{"compound": "W4SeTe7", "space_group": "Cm", "system": "-1.6% uniaxial strain along [001]", "method": "r2SCAN+rVV10", "lattice parameter along the a axis [Å]": 28.98, "cell parameter along the b axis [Å]": 3.518, "c [Å]": 5.977, "calculated density [g/cm³]": 9.510, "mean nearest-neighbour distance [Å]": 2.667, "shortest center-to-vertex distance in the Te coordination polyhedron [Å]": 2.705}
{"compound": "AlSnSbTe4", "space_group": "R3m", "system": "on the lattice of ScSnSbTe4", "method": "optPBE-vdW", "remark": "doubtful: the gap is so narrow that the bands may be crossed or inverted", "computed band gap [eV]": 0.1}